{"formula": "CaZnOS", "sg": "#186", "case": "(20-21) surface plane", "xc": "r2SCAN meta-GGA", "remark": "may be polar", "surface energy [J/m2]": 0.83}
{"formula": "Al3BC3", "sg": "#194", "case": "(0001) surface plane", "xc": "r2SCAN meta-GGA", "remark": "may be polar", "surface energy [J/m2]": 2.13}
{"formula": "Mn5Co2", "sg": "#12", "case": "(112) surface plane", "xc": "r2SCAN meta-GGA", "surface energy [J/m2]": 2.02}
{"formula": "CaCuP", "sg": "P63/mmc", "case": "(11-24) surface", "xc": "r2SCAN meta-GGA", "surface energy [J/m2]": 1.04}
{"formula": "Ti3NbAl2", "sg": "#164", "case": "(10-12) surface plane", "xc": "r2SCAN meta-GGA", "surface energy [J/m2]": 2.05}
{"formula": "Zr3NiO", "sg": "Cmcm", "case": "(010) surface, no spin", "xc": "DFT (PBEsol)", "surface energy [J/m2]": 1.65}
{"formula": "C6N4", "sg": "#14", "case": "(011) surface plane", "xc": "r2SCAN+D4", "surface energy [J/m2]": 0.13}
{"formula": "K3NaFe2O8", "sg": "P-3m1", "case": "(01-11) surface", "xc": "r2SCAN meta-GGA", "surface energy [J/m2]": 0.37}